* bare amorphous Al2O3, one impact of a neutral 35 eV Ar atom, incident along the normal, on a line that passes 0.79 Å from O 0.6 Å below the top and 0.88 Å from Al 1.2 Å below the top, slab at 0 K, at the moment of the greatest force on the projectile: PBEsol on r2SCAN geometries (remark: not checked against measurements; one trajectory, not a mean; a learned potential made the glass) potential energy relative to the slab at rest and the projectile at infinity 17.09 eV
* freestanding monolayer h-BN, one impact of a neutral 25 eV Kr atom, incident along the normal, on a line that passes 0.71 Å from B at the top and 0.73 Å from N at the top, slab at 0 K, at the moment of the greatest force on the projectile: PBEsol on r2SCAN geometries (remark: not checked against measurements; one trajectory, not a mean) potential energy relative to the slab at rest and the projectile at infinity 8.28 eV
* copper (111) after deposition of 9.1 Cl per nm² onto the bare surface, one impact of a neutral 15 eV Ar atom, incident along the surface normal, impact point 0.1 Å from the centre of the widest gap among the topmost atoms, path 0.09 Å from Cu at 0.5 Å below the top and 1.39 Å from Cu at 2.5 Å below the top, substrate at 0 K, snapshot at maximum force on the projectile: PBEsol on r2SCAN geometries (remark: not checked against measurements; one trajectory, not a mean) potential energy relative to the slab at rest and the projectile at infinity 9.81 eV
* Si(100)-(2×1) with F-saturated dimers (1 F on each dimer Si), one impact of a neutral 15 eV Ar atom, incident along the surface normal, impact point 0.1 Å from the centre of the widest gap among the topmost atoms, path 1.89 Å from Si at 1.2 Å below the top and 0.15 Å from Si at 2.5 Å below the top, substrate at 0 K, snapshot at maximum force on the projectile: RPBE on r2SCAN geometries (remark: not checked against measurements; one trajectory, not a mean) potential energy relative to the slab at rest and the projectile at infinity 9.38 eV
* fluorinated monoclinic HfO2(-111), with 18.3 F per nm², one impact of a neutral 5 eV Cl atom, incident along the normal, aimed at a point 0.1 Å from the highest Hf atom, on a line that passes 0.54 Å from F 1.8 Å above the top and 0.10 Å from Hf at the top, slab at 0 K, at the moment of the greatest force on the projectile: r2SCAN (remark: not checked against measurements; one trajectory, not a mean) potential energy relative to the slab at rest and the projectile at infinity 2.11 eV
* reconstructed adsorbate-free β-Si3N4(0001), one impact of a neutral 25 eV Ar atom, normal incidence, impact line 0.67 Å from a N atom 0.5 Å below the top and 1.64 Å from a Si atom 0.9 Å below the top, slab at 0 K, at peak force on the projectile: PBEsol on r2SCAN geometries (remark: not checked against measurements; one trajectory, not a mean) potential energy relative to the slab at rest and the projectile at infinity 8.30 eV
* amorphous SiO2 with 1.4 free OH groups per nm², one impact of a neutral 25 eV Cl atom, normal incidence, impact line 0.34 Å from an O atom 0.6 Å below the top and 1.46 Å from a Si atom 1.2 Å below the top, slab at 0 K, at peak force on the projectile: r2SCAN (remark: not checked against measurements; one trajectory, not a mean; a learned potential made the glass) potential energy relative to the slab at rest and the projectile at infinity 8.51 eV
* GaN(0001), with three Cl for every four top Ga atoms, one impact of a neutral 5 eV H atom, incident along the normal, on a line that passes 1.42 Å from Cl 1.8 Å above the top and 0.16 Å from Ga 0.1 Å below the top, slab at 0 K, at the moment of the greatest force on the projectile: RPBE on r2SCAN geometries (remark: not checked against measurements; one trajectory, not a mean) potential energy relative to the slab at rest and the projectile at infinity 4.08 eV
* Si0.5Ge0.5(100)-(2×1), with one Cl on each dimer atom, one impact of a neutral 50 eV Ar atom, incident along the normal, aimed at a point 0.1 Å from the highest atom, which is Cl, on a line that passes 0.10 Å from Cl 2.0 Å above the top and 0.75 Å from Ge at the top, slab at 0 K, at the moment of the greatest force on the projectile: RPBE on r2SCAN geometries (remark: not checked against measurements; one trajectory, not a mean) potential energy relative to the slab at rest and the projectile at infinity 26.66 eV
* initially bare TiN(100), after adding 8.4 O per nm², one impact of a neutral 25 eV Ar atom, incident at 0° to the surface normal, trajectory 1.91 Å from O (height 0.2 Å above the top) and 0.89 Å from N (depth 2.0 Å below the top), 0 K slab, snapshot at peak projectile force: RPBE on r2SCAN geometries (remark: not checked against measurements; one trajectory, not a mean) potential energy relative to the slab at rest and the projectile at infinity 15.36 eV
* freestanding 1LG, one impact of a neutral 25 eV Ar atom, normal incidence, impact line 0.76 Å from one top C atom and 0.86 Å from another top C atom, slab at 0 K, at peak force on the projectile: r2SCAN+rVV10 on r2SCAN geometries (remark: not checked against measurements; one trajectory, not a mean) potential energy relative to the slab at rest and the projectile at infinity 13.37 eV
* pristine W(110), one impact of a neutral 25 eV Ne atom, at normal incidence, aiming point 0.1 Å from the highest W atom, line of incidence 0.10 Å from surface W and 1.48 Å from W at a depth of 2.1 Å, substrate at 0 K, when the force on the projectile peaks: r2SCAN+rVV10 on r2SCAN geometries (remark: not checked against measurements; one trajectory, not a mean) potential energy relative to the slab at rest and the projectile at infinity 22.62 eV
* Mo(110) + 0.5 ML O (3-fold hollow, 2×1), one impact of a neutral 50 eV Ar atom, incident at 0° to the surface normal, trajectory 0.72 Å from O (height 1.1 Å above the top) and 0.97 Å from Mo (depth 0.1 Å below the top), 0 K slab, snapshot at peak projectile force: PBEsol on r2SCAN geometries (remark: not checked against measurements; one trajectory, not a mean) potential energy relative to the slab at rest and the projectile at infinity 30.85 eV
* single MoS2 sheet, one impact of a neutral 5 eV F atom, incident along the normal, aimed at a point 0.1 Å from the highest Mo atom, on a line that passes 1.77 Å from S at the top and 1.80 Å from S at the top, slab at 0 K, at the moment of the greatest force on the projectile: PBEsol on r2SCAN geometries (remark: not checked against measurements; one trajectory, not a mean) potential energy relative to the slab at rest and the projectile at infinity 2.36 eV
* monolayer of WSe2, one impact of a neutral 15 eV Ar atom, incident along the normal, aimed at a point 0.1 Å from the highest W atom, on a line that passes 1.84 Å from Se at the top and 1.87 Å from Se at the top, slab at 0 K, at the moment of the greatest force on the projectile: RPBE on r2SCAN geometries (remark: not checked against measurements; one trajectory, not a mean) potential energy relative to the slab at rest and the projectile at infinity 11.58 eV